r2SCAN run on hafnium zirconium aluminum carbide Hf2ZrAlC4 (Pmmm, #47) finished: average volume per atom = 12.1 Å3/atom
PET-MAD-S 1.6 (machine-learned potential) run on La2Pt4Zn3Ag intermetallic (C222, #21) finished: E_form = -0.83 eV per atom
r²SCAN+rVV10 run on fcc Pd finished: electronic DOS in a window of about ±0.4 eV centered on the Fermi energy = 1.724 states/eV per atom, unscreened plasma energy averaged over polarisation directions = 7.415 eV, bulk resistivity × MFP, directional mean = 4.391 10⁻¹⁶ Ω m² [expt.: plasma energy 5.5 eV]
PBEsol run on nickel cobalt antimonide Ni6CoSb (P-6m2, #187) finished: total magnetic moment per atom = 0.47 μB/atom
SCAN+rVV10 run on Sc4P3Se (Pm-3m, #221), on the lattice of Sc4As3Se finished: electronic DOS in a window of about ±0.2 eV centered on the Fermi energy = 0.220 states/eV per atom
PBEsol run on CaCu2Se2 (P-3m1) finished: me* = 0.10 m_e
LDA (VWN) run on barium strontium indium oxide BaSrIn2O6 (Fm-3m, #225) finished: electronic DOS in a window of about ±0.4 eV centered on the Fermi energy = 0.835 states/eV per atom
PBEsol run on Sc2CuAl intermetallic (Amm2, #38) finished: E_form = -0.31 eV per atom
HSE06 run on Mo2Al3 intermetallic (C2/m, #12) finished: theoretical E_gap = 0.00 eV
r²SCAN+D3(BJ) run on Ga2TeS4 (C2/m) finished: average volume per atom = 23.5 Å3/atom
r2SCAN run on ordered Mg0.4Zn0.6Te (I-4m2, #119), -0.75% uniaxial strain along [110] finished: average volume per atom = 30.6 Å3/atom
BEEF-vdW run on MgCdZn3S5 (R3m) finished: E_form = -0.95 eV per atom
r2SCAN run on In2Ga2As3Sb (P3m1, #156), -1% biaxial strain in the (0001) plane finished: average volume per atom = 26.8 Å3/atom
r2SCAN run on palladium silicide Pd2Si (P4/nmm, #129) (remark: doubtful) finished: e-ph resistivity at 300 K (I ∥ ab) = 19.07 micro-ohm cm [expt.: Pd2Si (P-62m): resistivity 18.91 μΩ cm (single crystal, in the basal plane, 293 K)]
r2SCAN run on VHf2NbC4 (Cmmm) finished: mass density = 10.07 g/cm^3, mean NN distance = 2.223 Å, cell length a = 6.354 Å, b = 8.938 Å, lattice constant c = 3.186 Å, mean bond length between the Hf site and its 6 nearest neighbours = 2.245 Å
r²SCAN+SOC run on Mg3Ti2Ru (P4/mmm), on the lattice of Mg3Sc2Ru finished: electronic DOS in a window of about ±0.2 eV centered on the Fermi energy = 0.992 states/eV per atom